First-principles data

PBEsol gives ordered CoAlSi$_{0.25}$Ge$_{0.75}$ in I4mm, tetragonal a density of states within about 0.4 eV of the Fermi energy of 0.473 states/eV per atom, a spin polarization around the Fermi energy of 10.86 %, a Hill shear modulus of 72.12 GPa, a Young's modulus E in the Hill approximation of 184.5 GPa, a highest phonon frequency at q = 0 for the cell used in the calculation of 396.5 cm-1 and a largest local magnetic moment (spin contribution) of 0.400 μB.

vdW-DF2 predicts that Zn$_4$Au$_4$InMgBa$_2$ in C2/m, monoclinic has a density of states within about 0.4 eV of the Fermi energy of 0.426 states/eV per atom.